Computed values

When Co1 Fe2 Ga5 (space group #123) is calculated with r²SCAN, the volume is 13.3 Å³/atom.
When N2 Ni1 Sr2 (space group #139) is calculated with r2SCAN+rVV10, the volume is 17.9 Å³/atom.
When Cu3GaO3 (space group P1) is calculated with r²SCAN, the volume is 10.9 Å³/atom.
When BiRh3S6 (space group P21/c) is calculated with r2SCAN+rVV10, the volume is 18.3 Å³/atom.
When Ca3 Cu4 Ti3 (space group #123) is calculated with r²SCAN, the volume is 20.1 Å³/atom.
We ran r²SCAN on Ti5Mn4 (space group I4/mmm) and found that its volume is 14.1 Å³/atom.
We ran r2SCAN+rVV10 on Be1 Sb2 Si2 (space group #22) and found that its volume is 23.3 Å³/atom.
We ran r2SCAN+rVV10 on In33As28S7 (space group R3) and found that its volume is 28.2 Å³/atom.
When Au3 O6 Y1 (space group #148) is calculated with r²SCAN, the volume is 12.9 Å³/atom.
When Fe2 O5 Si1 (space group #141) is calculated with r2SCAN+U, the volume is 11.3 Å³/atom.
We ran r²SCAN on Ta6GeBi (space group P4/nmm) and found that its volume is 19.4 Å³/atom.
We ran r²SCAN on N5 Si1 W3 (space group #12) and found that its volume is 10.6 Å³/atom.